Simulation summary

HSE06+BSE predicts that BaCF [C2/m] (+3% [100]/[010] shear strain) has a binding energy E_bind of the lowest momentum-direct exciton of 1.306 eV and a n(589 nm) with excitonic effects of 1.830.
DFT-PBEsol gives YbPt5 [Cm] a volume of 16.7 Å³/atom.
r2SCAN+rVV10 predicts that MnN₂Se₂ [P3̄m1] has a volume of 21.4 Å³/atom.
MGGAC predicts that TiCo₄Al₃ [I4/mmm] (3 GPa) has a N(E) within ~0.2 eV of E_F of 0.484 states/eV per atom, a spin polarization near E_F of 64.31 % and a maximum atom-resolved spin moment of 0.571 μ_B.
DFT-PBEsol predicts that TaNb₂Mo₃ [I4/mmm] (ordering with I4/mmm symmetry, 67% of pairs unlike) has a volume of 16.3 Å³/atom.
HSE06+D3 gives XeF₂ [I4/mmm] (uniaxial ε_[001] = +1.5%, ε_⊥ = 0) a calculated lowest direct band-gap energy E_dir of 4.839 eV and a direction-averaged hole mass m_h (harmonic mean) of 1.852 m₀.
DFT-PBEsol gives RaAgSH [P4/nmm] an elastic constant C13 of 37.69 GPa, an elastic constant C33 of 58.00 GPa, an elastic constant C44 of 30.33 GPa, a Poisson's ratio from the Hill-averaged bulk and shear moduli of 0.293, a polycrystalline longitudinal elastic wave velocity v_l of 3.332 km s⁻¹ and a S-wave velocity of the polycrystalline material of 1.802 km s⁻¹.
PET-OMat-S (machine-learned potential) predicts that Pt₉AuSn₂ [P4/mmm] (remark: without LO-TO splitting) has a highest-frequency Γ mode without LO–TO splitting of 168 1/cm.
PET-OMat-S (machine-learned potential) predicts that MgGa₂Se₃Te [P1] (ordering with P1 symmetry, 50% of pairs unlike) has a volume of 28.2 Å³/atom.
DFT-HSE06 gives ZnAg₂SiTe₃S [P1] a calculated lowest direct band-gap energy E_dir of 1.783 eV and a direction-averaged hole mass m_h (harmonic mean) of 0.289 m₀.
PBEsol+SOC gives Co₂PtNi [P4/mmm] (under biaxial strain of -2.4% in the (001) plane) a N(E) within ~0.2 eV of E_F of 1.010 states/eV per atom, a maximum atom-resolved spin moment of 1.719 μ_B and a magnitude of the largest atomic orbital magnetic moment of 0.087 μ_B.
Stillinger-Weber (force field) predicts that Zn₃S₂Se [P6₃mc] (2 GPa) has a volume of 20.4 Å³/atom.
DFT-r2SCAN predicts that IrO2 [Pa-3] (-1.5% biaxial strain in the (001) plane) has a N(E) within ~0.4 eV of E_F of 0.614 states/eV per atom, a strain-induced change in total energy of 7.258 meV atom⁻¹ and an average in-plane stress (tensile positive) of -7.723 GPa.
N12 gives Hg₂Cd₂S₂TeSe [P1] (remark: doubtful: it includes the strain energy of another functional's geometry) a formation energy from the elements of -0.28 eV per atom.
r2SCAN+D3(BJ) gives W₂Re₂S₅Te₃ [P3m1] a volume of 20.0 Å³/atom.
DFT-PBEsol gives Ni₂Pt [P3̄m1] (same cell size and shape as Ir₂Pt) a calculated energy gap of 0.00 eV.